Compound & Space group & measured & Method & Formation energy [eV atom⁻¹] \\
\hline
Tl₂MnVI₆ & Fm3̄m & - & r2SCAN+rVV10 & -0.67 \\
RhCuH₂ & P6̄m2 & - & DFT (r2SCAN) & 0.07 \\
ZnPt(CN)₄ & P4₂/mcm & - & r2SCAN+rVV10 & 0.12 \\
CoO & P63/mmc & CoO (Fm-3m): formation enthalpy = -239.49 kJ/mol (298 K) & r2SCAN+U & -1.13 \\
Rb(AsF₃)(BF₄) & P1 & - & DFT (r2SCAN) & -2.84 \\
Y₃AlC₃ & Pmma & - & r2SCAN+rVV10 & -0.53 \\
Au₂Sb₄Te₃ & P3̄m1 & - & DFT (r2SCAN) & -0.02 \\
ScBeC & P6̄m2 & - & DFT (r2SCAN) & -0.55 \\
Cs₂MnI₆ & Fm3̄m & - & r2SCAN+rVV10 & -1.09 \\
V₄MoO₁₃ & P1 & - & DFT (r2SCAN) & -2.37 \\
ReSi₂N₄ & R3m & - & DFT (r2SCAN) & -0.73 \\
KCO2(NO3) & P1 & - & DFT (r2SCAN) & -1.15 \\